PBEsol run on CrCo2Ga Heusler alloy, molybdenum replacing chromium (MoCr), 1/8 substitution finished: substitution energy = 0.0 eV
r2SCAN+D3(BJ)-ATM run on Ti3As [I-4, No. 82], niobium replacing titanium (NbTi) (next to 2 As and 10 Ti), 1/24 substitution (remark: doubtful: it includes the strain energy of another functional's geometry) finished: substitution energy = 0.1 eV
MACE-MPA-0 (machine-learned potential) run on double perovskite MgLa2GeO6, hydrogen replacing oxygen (HO), 1/18 substitution finished: substitution energy = 5.0 eV
PBEsol run on HfPd6Al [P4/mmm], Ta substituting for Hf, 1 in 4 finished: substitution energy = 1.1 eV
HSE06 run on Ba2Sc2O5 [Cm, No. 8], fluorine replacing oxygen (FO) (4-fold site), 1/20 substitution (remark: doubtful: the cell, or its vacuum, may be too small for this result) finished: substitution energy = 0.5 eV
rVV10 run on half-Heusler MnRhSb, indium replacing antimony (InSb), 1/8 substitution (remark: doubtful: it includes the strain energy of another functional's geometry) finished: substitution energy = 0.9 eV
AM05 run on ordered K2Mg0.5Cd0.5Sn [P-6m2, No. 187], barium replacing potassium (BaK) (next to 4 K, 3 Mg and 4 Sn), 1/16 substitution (remark: doubtful: it includes the strain energy of another functional's geometry) finished: substitution energy = -0.6 eV
LDA run on YScInN3 [Pmmn, No. 59], tin replacing indium (SnIn), 1/8 substitution (remark: doubtful: it includes the strain energy of another functional's geometry) finished: substitution energy = 0.9 eV
OFR2 run on MoIrSi [Pnma, No. 62], gallium replacing silicon (GaSi), 1/8 substitution (remark: doubtful: it includes the strain energy of another functional's geometry) finished: substitution energy = 1.3 eV
r2SCAN run on MgSiO3 ilmenite, platinum replacing silicon (PtSi), 1/8 substitution finished: substitution energy = 7.4 eV
HSE06 run on WPO5 [C2/c, No. 15], selenium replacing oxygen (SeO) (site 3 of 3), 1/20 substitution finished: substitution energy = 3.9 eV
r2SCAN run on Fe3Al2Si3 [P-1, No. 2], hafnium replacing iron (HfFe) (12-fold site), 1/12 substitution finished: substitution energy = 3.4 eV
HSE06 run on Y8BTe4S3 [R-3m, No. 166], selenium replacing sulfur (SeS), 1/6 substitution finished: substitution energy = 0.4 eV
PBEsol run on Pd13Te3 [Fd-3m], Cu substituting for Pd (next to 1 Te), 1 in 26 finished: substitution energy = 0.3 eV
MS-PBEl run on cubic Mg2Si, selenium replacing silicon (SeSi), 1/16 substitution (remark: doubtful: it includes the strain energy of another functional's geometry) finished: substitution energy = -0.8 eV
TM run on Mg5In [C2, No. 5], zinc replacing magnesium (ZnMg) (site 5 of 5), 1/50 substitution (remark: doubtful: it includes the strain energy of another functional's geometry) finished: substitution energy = 0.3 eV
MACE-MPA-0 (machine-learned potential) run on MgLaRu [P31m, No. 157], nickel replacing ruthenium (NiRu) (next to 3 La and 6 Mg), 1/9 substitution finished: substitution energy = -0.5 eV
HSE06 run on ScZrN [P3m1], P substituting for N, 1 in 9 finished: substitution energy = 1.5 eV
LDA run on MgScSe2 [R3m, No. 160], chlorine replacing selenium (ClSe) (site 1 of 2), 1/14 substitution (remark: doubtful: it includes the strain energy of another functional's geometry) finished: substitution energy = 0.2 eV
PBEsol run on SrPdIn4 [P21/m], Ni substituting for Pd, 1 in 4 finished: substitution energy = 0.8 eV
PET-OMat-S (machine-learned potential) run on Cd3PI3 [Pm, No. 6], silicon replacing phosphorus (SiP), 1/4 substitution finished: substitution energy = 1.5 eV
mBEEF run on Ti4Cu3Al [P4mm], Hf substituting for Ti (site 2 of 4), 1 in 16 (remark: doubtful: it includes the strain energy of another functional's geometry) finished: substitution energy = 0.1 eV
r2SCAN+rVV10 run on Zr6CN [P-31c], B substituting for N, 1 in 4 finished: substitution energy = 3.7 eV
MACE-MPA-0+D3(BJ) (machine-learned potential) run on UCo [I213, No. 199], platinum replacing cobalt (PtCo), 1/16 substitution finished: substitution energy = -0.3 eV